Simulation summary

Formula & Symmetry & Case & Functional & Result \\
\hline
Y$_3$Ni$_4$In$_7$ & C2/m & - & DFT-r2SCAN & lightness in the CIE L*a*b* color space 77; a* 5; CIELAB b* (+ yellow, − blue) 6; chroma C* 8 \\
IrPd$_2$Ga$_8$ & C2/m & Mössbauer signal from 193Ir nuclei & DFT-r2SCAN & Ir isomer shift relative to Ir metal 0.14 mm/s \\